First-principles data

| Formula | Space group | System | Functional | Remark | Result |
|---|---|---|---|---|---|
| TiSi₂ (Strukturbericht C54), (113) twin boundary, Cl on Si site | - | one solute atom per 0.72 nm², Miller indices for the setting with short a, intermediate b and long c | RPBE | not checked against measurements; the fracture surfaces are metastable | Rice-Wang change in cleavage work per impurity atom (negative when embrittling), impurity left in place on cleavage -2.75 eV |
| NiAl | Pm-3m | neutral Ni vacancy, rich limits set by the pure elements or spontaneous vacancies, ignoring other compounds | RPBE on r2SCAN geometries | not checked against measurements | defect formation energy (Ni-rich) 1.04 eV; defect formation energy (Al-rich) 0.00 eV |
| tungstenite (S₂W) | P6₃/mmc | point defect Er(W) | r2SCAN+rVV10 with HSE06 band edges | a charge may not be stable; an unsure finite-size correction; this method missed its lab check; 4f levels left out | (-2/-3) CTL above the VBM 1.53 eV; (-2/-3) CTL below the CBM 0.05 eV |
| underdense amorphous InGaZnO₄ of density 5.24 g/cm³ | - | O atom (bonded to 1 In and 2 Zn; 3.96 Å from the defect) at interstitial H (charge -1; as a hydroxyl; nearest metals Zn at 2.4 Å, Zn at 2.5 Å, Zn at 2.6 Å, In at 3.1 Å and Ga at 3.3 Å) | r²SCAN | such values missed their lab check; a learned potential made the glass; metals trap two of the electrons, and in HSE06 such forms are almost never as stable as charge +1; includes a lasting rearrangement of the glass | nuclear quadrupole coupling constant C_Q of ¹⁷O 4.93 MHz; quadrupolar asymmetry parameter ηQ 0.22 |
| Al interstitial in a-Si₂N₂O | - | total charge +3, EF halfway between the band edges, sample mean over cells with the metal at each cell's lowest-energy site | r²SCAN | not checked against measurements; a learned potential made the glass; the guest binds to a flaw of the glass in some cells | incorporation energy with respect to bulk Al 2.63 eV; solution energy with a gas-phase Al atom as reference -0.96 eV |
| gas-phase reaction Mg(NMe2)2 + H2O → Mg(NMe2)(OH) + HNMe2 | - | - | r2SCAN-D4//PBE0-D3(BJ) | not checked against measurements | ΔH_298K for the reaction -70.2 kJ mol⁻¹ |
| SiO₂ on the basal planes of 4H-SiC | - | Si atom (bonded to 3 C at 1.88 to 1.89 Å and 1 Si at 2.15 Å; bonded to the added Si; 5.7 Å into the 4H-SiC from the interface at the Si face (0001) of 4H-SiC) at Si on C's site (charge 0; 6.4 Å into the 4H-SiC from the interface at the Si face (0001) of 4H-SiC) in a stack | HSE06 ΔSCF | atoms' shifts narrowly missed their lab check; one small model of the interface; the frozen core made Si's shifts 12% too large in test molecules | shift in the silicon 2p core-electron binding energy from its mean inside the pristine 4H-SiC -0.69 eV |
| Si(100)-(2×1), with one Cl on each dimer atom | - | full inhibitor layer of butanethiol (bound by BuSH + Cl* → C4H9S* + HCl), 1.18 nm² cell, 6.8 molecules per nm² | HSE06-D3(BJ)//r2SCAN+rVV10 | r2SCAN+rVV10 missed its lab check on layers' densities and losses; the full layer is unfavourable at 200 °C and 100 Pa; this layer may not form | mean energy of reaction per molecule 0.10 eV; reaction energy for refilling the vacancy left by the most weakly bound molecule 0.10 eV |
| I_Se in free-standing monolayer 2H-WSe₂ | - | - | r2SCAN+rVV10 | a lower bound, as the guest's own compounds aren't counted; not checked against measurements | neutral defect formation energy under W-rich conditions, with μ_I referenced to solid I 1.68 eV; neutral defect formation energy under Se-rich conditions, with μ_I referenced to solid I 2.49 eV |
| O-site vacancy in 1:5 In:Zn amorphous oxide (cation atomic ratio) | - | 150-atom supercell, sample 1, EF at the CBM, referenced to ½O₂ | r²SCAN | a learned potential made the glass; not checked against measurements; corrected for the glass's own relaxation | formation energy at the most stable site in charge state +2 1.66 eV |
| 4H-CSi | - | point defect Niᵢ, total magnetic moment 2 μB for q = +2 and 1 μB for q = +1, metastable configuration at q = +1 | DD-r2SCAN | other motions may carry the capture; such barriers missed their lab check, and real ones can be far lower | activation barrier for capture of an electron at charge +2, Marcus model 2.15 eV |
| an isolated pair of neutral Be and Ne atoms | - | lowest electronic state found | scalar-relativistic r2SCAN | - | E(next) − E(lowest) for the electron configurations found at R = 0.05 Å 0.62 eV; E(next) − E(lowest) for the electron configurations found at R = 0.07 Å 0.06 eV; E(next) − E(lowest) for the electron configurations found at R = 0.1 Å 0.56 eV; E(next) − E(lowest) for the electron configurations found at R = 0.125 Å 0.48 eV; E(next) − E(lowest) for the electron configurations found at R = 0.15 Å 0.29 eV; E(next) − E(lowest) for the electron configurations found at R = 0.2 Å 0.05 eV |